Calculated properties

Calculations on chursinite (Hg3AsO4) with r²SCAN+rVV10 yield a modulus of rigidity of 16 GPa and a Young's modulus of 44 GPa.
With DFT-r2SCAN, we obtain for PtSnO4 in I41md a modulus of rigidity of 86.3 GPa and a Young's modulus of 230 GPa.
Calculations on Ti3Sn in Cmcm with DFT-r2SCAN yield a modulus of rigidity of 47 GPa and a Young's modulus of 126 GPa.
With DFT-PBE, we obtain for TaBO4 in I41/amd a modulus of rigidity of 156.2 GPa and a Young's modulus of 393 GPa.
With DFT-r2SCAN, we obtain for orthorhombic B4CO4 in Cmc2_1 a modulus of rigidity of 207.9 GPa and a Young's modulus of 493 GPa.
With DFT-r2SCAN, we obtain for hexagonal ThRuGa in P-62m a modulus of rigidity of 37 GPa and a Young's modulus of 101 GPa.
With r²SCAN+rVV10, we obtain for alpha-V2O5 in Pmmn a modulus of rigidity of 40 GPa and a Young's modulus of 102 GPa.
Calculations on monoclinic BAsO3 in Cc with DFT-r2SCAN yield a modulus of rigidity of 11 GPa and a Young's modulus of 27 GPa.
With DFT-r2SCAN, we obtain for hexagonal ScRh6GeP3 in P-6 a modulus of rigidity of 37.4 GPa and a Young's modulus of 105 GPa.
Calculations on orthorhombic Cs5S2Cl in Pna2_1 with r²SCAN+rVV10 yield a modulus of rigidity of 6.4 GPa and a Young's modulus of 16.6 GPa.
Calculations on monoclinic Sc2FeSi2 in C2/m (no spin) with DFT-r2SCAN yield a modulus of rigidity of 83.2 GPa and a Young's modulus of 205 GPa.
With DFT-r2SCAN, we obtain for tetragonal PdTl2 in I4/mcm a modulus of rigidity of 17 GPa and a Young's modulus of 47 GPa.
Calculations on tetragonal Y3AgRh2Te4 in I-42d with r²SCAN+rVV10 yield a modulus of rigidity of 38.9 GPa and a Young's modulus of 101 GPa.
Calculations on DyWO4Cl in C2/m with r²SCAN+rVV10 yield a modulus of rigidity of 21 GPa and a Young's modulus of 57 GPa.
With r²SCAN+rVV10, we obtain for cubic ScSCl in F-43m (no spin) a modulus of rigidity of 19 GPa and a Young's modulus of 48 GPa.
Calculations on orthorhombic La4Au3Zn4Si3 in Amm2 with DFT-r2SCAN yield a modulus of rigidity of 38 GPa.